Calculated properties

* RbYRuH6 (F-43m, #216): PBEsol (remark: doubtful) harmonic average of the effective mass of holes over crystal directions 5.370 m_0
* iron diantimonide (FeSb2) (I4/mcm, #140), lattice fixed to that of FeBi2: TM density of states within about 0.2 eV of the Fermi energy 0.613 states/eV per atom, spin polarization P close to the Fermi level -33.92 %, largest single-site spin moment (m_max) 2.658 μ_B